1. monoclinic Ca₃PuN₄ (space group No. 12): DFT (r2SCAN) saturation magnetic polarisation J_s 0.10 T
2. InGaAl2O6 (space group C2/c): r²SCAN shifted to the HSE06 gap direct absorption onset at α = 1 μm⁻¹ 3.61 eV, computed optical absorption onset relative to E_g 0.07 eV, direct absorption onset at α = 10 μm⁻¹ 5.27 eV, optical absorption coefficient for vertical transitions at a wavelength of 589 nm 0.00 per μm, maximum theoretical PV efficiency for a 0.5-micrometer-thick absorber (direct absorption only) 0.8 %
3. hexagonal La₅Ge₃ (space group No. 193): DFT (r2SCAN) T_C 201 K, MFA critical temperature T_c 334 K, paramagnetic Curie temperature θ_p 310 K, energy width of the spin-wave spectrum 801 meV
4. orthorhombic Rh₃Bi₁₂Cl₂ (space group No. 70): r²SCAN+rVV10 average volume per atom 28.0 Å^3/atom
5. tetragonal Cs₂MnCl₂F₂ (space group No. 139): hybrid DFT (HSE06) computed band gap 5.79 eV
6. orthorhombic WPdPt₄ (space group No. 47): DFT (r2SCAN) shear modulus μ 102 GPa, E 271 GPa, Poisson's coefficient ν 0.33, volumetric mass density 19.5 g cm⁻³, bulk modulus 268 GPa, universal anisotropy index A^U 0.59
7. tetragonal BaAu₂Al₂ (space group No. 139): DFT (r2SCAN) optical dielectric constant (real part, 633 nm) -5.1, Im(ε) at 633 nm 25
8. tetragonal Rb₃NiO₂ (space group No. 136): r²SCAN+rVV10 shortest Ni–O bond length 1.75 Å, shortest Rb–O bond length 2.68 Å
9. orthorhombic Dy₂Se₃ (space group No. 62): r²SCAN shifted to the HSE06 gap index of refraction for a-polarized light (589 nm) 3.25, b-axis refractive index at 589 nm 3.19, n_c(589 nm) 3.34
10. rhombohedral Na₃Sc₃PuS₈ (space group No. 166): DFT (r2SCAN) plutonium site moment 3.97 Bohr magnetons
11. hexagonal Sr₂RuGa₃ (space group No. 194): DFT (r2SCAN) formation energy from the elements -0.41 eV/atom
12. Rh3Be5 (space group Cmmm): DFT (r2SCAN) perceptual lightness L* 78, redness (a*) 2, yellowness (b*) 2, CIE 1976 a,b chroma 3